We ran r2SCAN on LiTaH4 (space group P4/mmm) and found that its magnitude of CQ(Ta) is 541 MHz, its highest-frequency Ta NQR line is 116 MHz, its hydrogen electric field gradient (Vzz) is -0.50 ×10²¹ V/m², its quadrupole asymmetry parameter for hydrogen is 0.70, its magnitude of CQ(H) is 0.035 MHz and its highest-frequency H NQR line is 0.032 MHz. We ran r2SCAN on Na4MgNp3N8 (space group R-3m, no. 166) and found that its mean atoms-in-molecules (AIM) charge on Na is 0.84 e, its mean atoms-in-molecules (AIM) charge on Mg is 1.73 e, its mean atoms-in-molecules (AIM) charge on Np is 2.30 e and its mean atoms-in-molecules (AIM) charge on N is -1.50 e. We ran r2SCAN on MgNi9In2 (space group R-3m, no. 166) and found that its Ni 3d projected DOS at the Fermi level (states/eV per Ni atom) is 0.80, its In 5s projected DOS at the Fermi level (states/eV per In atom) is 0.16 and its In 5p projected DOS at the Fermi level (states/eV per In atom) is 0.17. We ran r2SCAN shifted to the HSE06 gap on TiSnF6 (space group C2/c) and found that its direct absorption onset at α = 1 μm⁻¹ is 4.24 eV, its calculated blueshift of the absorption onset from the bandgap is 0.15 eV, its direct absorption onset at α = 10 μm⁻¹ is 4.38 eV, its direct optical absorption coefficient α at λ = 589 nm is 0.00 per μm and its ideal solar conversion efficiency of a 0.5 micron thick PV cell without phonon-assisted absorption is 0.0 %.